Within GGA-PBEsol, the (100) surface of MgNi2P (Pnma) (9.6 Å film) is found to have a density of states within about 0.2 eV of the Fermi energy of 0.411 states/eV per atom. the (0 1 0) Ta2MoCN2 surface (No. 38) (13.6 Å slab) was studied in r2SCAN meta-GGA, where its density of states within about 0.2 eV of the Fermi energy equals 0.391 states/eV per atom.